MgCd2Hg2S5 (magnesium cadmium mercury sulfide) [Imm2], neutral cadmium vacancy (site 2 of 2), 30-atom supercell | DFT (r2SCAN) | mean outward shift of the defect site's first shell of neighbours: -0.102 Å | largest shift of a host atom: 0.216 Å
Ruddlesden-Popper Ba2ZrO4 [I4/mmm], W substituting for Zr, 1 in 5 | DFT (PBEsol) (remark: doubtful: the moment doesn't fit the electron count, so bands are partly filled on this k-mesh) | computed widest gap near the Fermi level: 2.276 eV | computed gap between filled and empty levels: 0.000 eV
CrIr3 [P63/mmc], (0001) surface, 6.4 Å film | vdW-DF-C09 (remark: doubtful) | work function: 5.2 eV
CsCl-type CaPd, neutral calcium vacancy, 32-atom supercell | DFT (r2SCAN) | density of states within about 0.4 eV of the Fermi level: 0.376 states/eV per atom
Ta2AlC MAX phase | rev-vdW-DF2 | density of states within about 0.4 eV of the Fermi level: 0.317 states/eV per atom
CuAlI4 (copper aluminum iodide) [I-4], silicon substituting for aluminum, 1-in-5 replacement | MACE-MPA-0 (machine-learned potential) | substitution energy: 2.1 eV
NbMn2S6 (niobium manganese sulfide) [C2/m], two-dimensional (2D) nanosheet, 1 layer thick | r2SCAN+rVV10 | magnetic moment: 0.6 μB per atom
Zr-In compound ZrIn3 [I4/mmm], (100) facet, 10.6 Å thick | DFT-LDA (remark: doubtful: it includes the strain energy of another functional's geometry) | surface energy: 1.4 J/m²
epsilon-FeSi-type NiSi, ruthenium substituting for silicon, 1-in-16 replacement | hybrid DFT (HSE06) (remark: doubtful: it includes the strain energy of another functional's geometry) | substitution energy: -1.5 eV
Pb2STe [C2/m], (001) surface, 7.2 Å film | hybrid DFT (HSE06) | computed smallest direct gap: 0.647 eV
HgZn4S3Te2 [Cm], neutral tellurium self-interstitial, 30-atom supercell | hybrid DFT (HSE06) | computed widest gap near the Fermi level: 1.637 eV | computed gap between filled and empty levels: 1.637 eV
SiSSe [P21/c], two-dimensional (2D) nanosheet, number of layers: 3 | mTASK | ionization energy: 6.6 eV
Al6P3As2Sb [Cm], neutral arsenic antisite on the phosphorus site (site 2 of 3), relative to the pure elements, supercell of 72 atoms | r2SCAN+SOC (remark: doubtful: it includes the strain energy of another functional's geometry) | formation energy: 0.1 eV
Ca2LaNbO6 (calcium lanthanum niobium oxide) [R3], sulfur substituting for oxygen (next to 2 Ca, 1 La and 1 Nb), 1-in-18 replacement | hybrid DFT (HSE06) (remark: doubtful) | substitution energy: 2.8 eV
InAlAsSb [Pmmn], (100) facet, 7.5 Å thick | DFT (r2SCAN) | work function: 4.3 eV
Bi2Si2O7 [C2/m], (110) facet, 11.1 Å thick | r2SCAN+D3(BJ)-ATM | electron affinity: 3.1 eV